Calculated properties

Ga2GeO5 (Pnnm), Cr-on-Ge substitution, substituted fraction x = 1/4; HSE06; calculated widest gap near the Fermi level 4.026 eV; calculated gap between filled and empty levels 4.026 eV; net spin moment of the cell 2 μB; largest spin moment on one atom 1.958 μB
ferroelectric LiNbO3, Cu-on-Li substitution, 12.5% Cu-doped; GW (G0W0 from r2SCAN); calculated widest gap near the Fermi level 2.887 eV; calculated gap between filled and empty levels 2.887 eV [measured: undoped LiNbO3 (R3c): optical gap = 3.78 eV]
AsP, Zn-on-As substitution in a sheet, substituted fraction x = 1/16; HSE06 (remark: doubtful: a missing or small moment may come from starting with too little spin, or none); calculated widest gap near the Fermi level 1.837 eV; calculated gap between filled and empty levels 0.000 eV
ordered Hg0.375Zn0.625Te (Cm); HSE06; calculated widest gap near the Fermi level 1.123 eV; calculated gap between filled and empty levels 1.123 eV